Calculated properties

Task: estimate the G0W0@r²SCAN (with r²SCAN's spin-orbit coupling added) result for NaSrSb (P6̄2m).
Answer: calculated direct bandgap E_g,dir (G0W0 with SOC) 1.87 eV and calculated difference between the direct and fundamental band gaps (G0W0+SOC) 0.00 eV

Task: estimate the G0W0@r²SCAN result for B₆C₂F₁₂ (R3̄).
Answer: calculated direct bandgap E_g,dir (G0W0 with SOC) 11.17 eV and calculated difference between the direct and fundamental band gaps (G0W0+SOC) 0.06 eV

Q: What does G0W0@r²SCAN (with r²SCAN's spin-orbit coupling added) give for BaZrS₃ (Cmcm)?
A: The calculated direct bandgap E_g,dir (G0W0 with SOC) is 2.04 eV and the calculated difference between the direct and fundamental band gaps (G0W0+SOC) is 0.32 eV.

Task: estimate the G0W0@r²SCAN (with r²SCAN's spin-orbit coupling added) result for GeSb2S4 (R-3m).
Answer: calculated direct bandgap E_g,dir (G0W0 with SOC) 0.74 eV and calculated difference between the direct and fundamental band gaps (G0W0+SOC) 0.00 eV

Task: estimate the G0W0@r²SCAN (with r²SCAN's spin-orbit coupling added) result for LuRhO₃ perovskite.
Answer: calculated direct bandgap E_g,dir (G0W0 with SOC) 2.31 eV and calculated difference between the direct and fundamental band gaps (G0W0+SOC) 0.00 eV

Task: estimate the G0W0@r²SCAN (with r²SCAN's spin-orbit coupling added) result for BiAlO3 (P21).
Answer: calculated direct bandgap E_g,dir (G0W0 with SOC) 4.58 eV and calculated difference between the direct and fundamental band gaps (G0W0+SOC) 0.00 eV

Task: estimate the G0W0@r²SCAN (with r²SCAN's spin-orbit coupling added) result for Rb₃SbTe₃Se (R3m).
Answer: calculated direct bandgap E_g,dir (G0W0 with SOC) 2.03 eV and calculated difference between the direct and fundamental band gaps (G0W0+SOC) 0.00 eV

Q: What does G0W0@r²SCAN (with r²SCAN's spin-orbit coupling added) give for BiVO₄ (Cmc2₁)?
A: The calculated direct bandgap E_g,dir (G0W0 with SOC) is 3.30 eV and the calculated difference between the direct and fundamental band gaps (G0W0+SOC) is 0.10 eV.

Q: What does G0W0@r²SCAN (with r²SCAN's spin-orbit coupling added) give for Be2GaAl5Si2N10 (P21)?
A: The calculated direct bandgap E_g,dir (G0W0 with SOC) is 6.66 eV.

Task: estimate the G0W0@r²SCAN result for Li₃AlF₆ (R3).
Answer: calculated direct bandgap E_g,dir (G0W0 with SOC) 14.37 eV and calculated difference between the direct and fundamental band gaps (G0W0+SOC) 0.04 eV

Task: estimate the G0W0@r²SCAN (with r²SCAN's spin-orbit coupling added) result for Ga₂SbAs (Pna2₁).
Answer: calculated direct bandgap E_g,dir (G0W0 with SOC) 0.97 eV and calculated difference between the direct and fundamental band gaps (G0W0+SOC) 0.00 eV

Q: What does G0W0@r²SCAN (with r²SCAN's spin-orbit coupling added) give for beta-BiTaO₄?
A: The calculated direct bandgap E_g,dir (G0W0 with SOC) is 4.12 eV and the calculated difference between the direct and fundamental band gaps (G0W0+SOC) is 0.00 eV.

Q: What does G0W0@r²SCAN (with r²SCAN's spin-orbit coupling added) give for Ru₂SeS₃ (R3̄)?
A: The calculated direct bandgap E_g,dir (G0W0 with SOC) is 1.04 eV and the calculated difference between the direct and fundamental band gaps (G0W0+SOC) is 0.21 eV.

Task: estimate the G0W0@r²SCAN (with r²SCAN's spin-orbit coupling added) result for Zn2SnTe4 (Pmn21).
Answer: calculated direct bandgap E_g,dir (G0W0 with SOC) 1.33 eV and calculated difference between the direct and fundamental band gaps (G0W0+SOC) 0.24 eV

Task: estimate the G0W0@r²SCAN result for LiSc₄AlS₈ (F4̄3m).
Answer: calculated direct bandgap E_g,dir (G0W0 with SOC) 2.84 eV and calculated difference between the direct and fundamental band gaps (G0W0+SOC) 0.00 eV

Q: What does G0W0@r²SCAN give for Ca₃(BO₃)₂ (R3̄c)?
A: The calculated direct bandgap E_g,dir (G0W0 with SOC) is 7.93 eV and the calculated difference between the direct and fundamental band gaps (G0W0+SOC) is 0.00 eV.

Q: What does G0W0@r²SCAN (with r²SCAN's spin-orbit coupling added) give for Zn₂SbAs (P2₁2₁2₁)?
A: The calculated direct bandgap E_g,dir (G0W0 with SOC) is 0.78 eV and the calculated difference between the direct and fundamental band gaps (G0W0+SOC) is 0.34 eV.

Q: What does G0W0@r²SCAN (with r²SCAN's spin-orbit coupling added) give for guanajuatite (Bi₂Se₃)?
A: The calculated direct bandgap E_g,dir (G0W0 with SOC) is 1.09 eV and the calculated difference between the direct and fundamental band gaps (G0W0+SOC) is 0.00 eV.

Task: estimate the G0W0@r²SCAN (with r²SCAN's spin-orbit coupling added) result for Ag₂HgSiTeS₃ (Cm).
Answer: calculated direct bandgap E_g,dir (G0W0 with SOC) 1.40 eV and calculated difference between the direct and fundamental band gaps (G0W0+SOC) 0.20 eV

Q: What does G0W0@r²SCAN (with r²SCAN's spin-orbit coupling added) give for AlSb?
A: The calculated direct bandgap E_g,dir (G0W0 with SOC) is 2.32 eV and the calculated difference between the direct and fundamental band gaps (G0W0+SOC) is 0.53 eV.

Q: What does G0W0@r²SCAN (with r²SCAN's spin-orbit coupling added) give for PbTiO3 (Pbcm)?
A: The calculated direct bandgap E_g,dir (G0W0 with SOC) is 5.02 eV and the calculated difference between the direct and fundamental band gaps (G0W0+SOC) is 0.33 eV.

Task: estimate the G0W0@r²SCAN (with r²SCAN's spin-orbit coupling added) result for Bi₂ZnTiO₆ (Cm).
Answer: calculated direct bandgap E_g,dir (G0W0 with SOC) 4.44 eV and calculated difference between the direct and fundamental band gaps (G0W0+SOC) 0.25 eV

Task: estimate the G0W0@r²SCAN (with r²SCAN's spin-orbit coupling added) result for Tl₂BeSnTe₄ (I4̄2m).
Answer: calculated direct bandgap E_g,dir (G0W0 with SOC) 1.08 eV and calculated difference between the direct and fundamental band gaps (G0W0+SOC) 0.03 eV

Q: What does G0W0@r²SCAN give for LiBO2 (I-42d)?
A: The calculated direct bandgap E_g,dir (G0W0 with SOC) is 10.92 eV and the calculated difference between the direct and fundamental band gaps (G0W0+SOC) is 0.09 eV.

Task: estimate the G0W0@r²SCAN (with r²SCAN's spin-orbit coupling added) result for AgNbO₃ (R3̄).
Answer: calculated direct bandgap E_g,dir (G0W0 with SOC) 3.92 eV and calculated difference between the direct and fundamental band gaps (G0W0+SOC) 0.04 eV

Q: What does G0W0@r²SCAN (with r²SCAN's spin-orbit coupling added) give for AcRhS₃ (Pnma)?
A: The calculated direct bandgap E_g,dir (G0W0 with SOC) is 1.63 eV and the calculated difference between the direct and fundamental band gaps (G0W0+SOC) is 0.08 eV.

Task: estimate the G0W0@r²SCAN result for BN (P6₃/mmc).
Answer: calculated direct bandgap E_g,dir (G0W0 with SOC) 6.42 eV and calculated difference between the direct and fundamental band gaps (G0W0+SOC) 0.70 eV